[r2SCAN] orthorhombic NiAgSn8 (C222): density of states within about 0.2 eV of the Fermi level = 0.386 states/eV per atom
[EAM (force field)] B2 WMo (Pm-3m), +1.5% biaxial strain in the (001) plane: energy relative to the unstrained cell = 11.78 meV/atom, mean in-plane stress, positive in tension = 7.819 GPa
[PBEsol] orthorhombic Fe2CoNi (Amm2): density of states within about 0.4 eV of the Fermi level = 0.977 states/eV per atom, spin polarisation near the Fermi level = -56.84 %, largest spin moment on one atom = 2.674 μB
[r2SCAN] TiMoGe2 (P-6m2), +0.8% biaxial strain in the (0001) plane: lattice constant a = 3.066 Å, lattice constant c = 7.871 Å, density = 7.492 g/cm³, mean distance to the nearest neighbour = 2.627 Å, shortest distance from Ge to its first shell of neighbours = 2.607 Å, longest distance from Ge to its first shell of neighbours = 3.066 Å
[PBE] Fe2Co (R32), -2.25% biaxial strain in the (0001) plane: density of states within about 0.2 eV of the Fermi level = 1.352 states/eV per atom
[PBEsol] Sr2TiRuO6 (P4/mmm), -1.5% biaxial strain in the (001) plane: lattice constant a = 3.826 Å, lattice constant c = 7.913 Å, density = 6.024 g/cm³, mean distance to the nearest neighbour = 2.079 Å, shortest distance from O to its first shell of neighbours = 1.913 Å, longest distance from O to its first shell of neighbours = 2.005 Å
[PBE+D3(BJ)] tetradymite-type Sb2SeTe2 (R-3m), biaxial ε∥ = +1%, (0001) plane: energy relative to the unstrained cell = 1.406 meV/atom, mean in-plane stress, positive in tension = 0.758 GPa
[PW91] 6H-silicon carbide, pressure 12 GPa, P63mc form 2 before optimization (remark: doubtful: it includes the strain energy of another functional's geometry): enthalpy relative to the P63mc (form 1) structure = -0.060 meV/atom